## BiCo2O6 (P42/mnm)
HSE06 results
calculated band gap: 0.00 eV

## CsO12P3Th2 (C2/c)
r2SCAN results
average volume per atom: 13.9 A^3/atom

## NiSi3Y (Cmmm)
r²SCAN, quasi-harmonic to first order results
r²SCAN orientation-averaged coefficient of linear thermal expansion at 300 K: 9.3 ppm/°C
average linear thermal expansion coefficient from 300 to 1000 K calculated with r2SCAN: 10.18 ppm/°C
average Grüneisen parameter at 300 K (r2SCAN): 1.53
isochoric temperature derivative of pressure at 300 K from r2SCAN: 3.43 MPa/K

## CuAu-I-type AsGa2Sb(112) surface
r²SCAN+rVV10 results
valence band maximum below the vacuum level: 4.86 eV

## Al4O8Si(001) surface (C2/m)
r²SCAN+rVV10 results
surface energy: 1.42 J m⁻²

## La3RhSe2 (Immm), spin-orbit: if heavy
anisotropic Eliashberg theory in r²SCAN results
superconducting transition temperature from anisotropic Eliashberg theory in r2SCAN, including any correction for spin-orbit coupling: 1.0 K

## HgS3Zn2 (Cc), temperature: 300, mass of: Hg, mass: 112.4
Boltzmann equation in r²SCAN, with Hg's mass set to 112.4 results
share of κ_lat due to interband phonon tunnelling at 300 K (r2SCAN, Boltzmann equation, mass substitution on one element): 5.12 %
four-phonon contribution to the total scattering rate of heat-carrying phonons at 300 K with one element's mass modified (BTE, r2SCAN): 25.4 %
phonon mean free path at 50% cumulative lattice thermal conductivity at 300 K (BTE, r2SCAN, one element's mass changed): 79.2 nm
κ_L along a at 300 K (BTE, r2SCAN, one element's mass modified): 2.97 W m⁻¹ K⁻¹
b-axis lattice thermal conductivity at 300 K (BTE, r2SCAN) with the atomic mass of one element changed: 2.63 W m⁻¹ K⁻¹
lattice thermal conductivity along the c axis at 300 K (BTE, r2SCAN, one element's mass modified): 3.24 W m⁻¹ K⁻¹

## AsBr6HgRb2(111) surface (Fm-3m)
r2SCAN results
valence band maximum below the vacuum level: 6.12 eV